With DFT (r2SCAN), we obtain for Ti-site B in rhombohedral TiBaO$_3$ a unpaired electrons (charge +3) of 0.0, a unpaired electrons (charge +2) of 1, a unpaired electrons (charge +1) of 0.0 and a unpaired electrons (charge -1) of 0.0. Calculations on Al-site Cr in cubic ordered In$_{0.75}$Al$_{0.25}$As [P$\bar{4}$3m] (alloy with ordered site occupancies) with r2SCAN+rVV10 yield a unpaired electrons (charge +1) of 2, a unpaired electrons (charge 0) of 3, a unpaired electrons (charge -1) of 4, a local moment on the Cr atom (charge +1, in its PAW sphere) of 2.57 μB, a local moment on the Cr atom (charge 0, in its PAW sphere) of 2.92 μB and a local moment on the Cr atom (charge -1, in its PAW sphere) of 3.27 μB.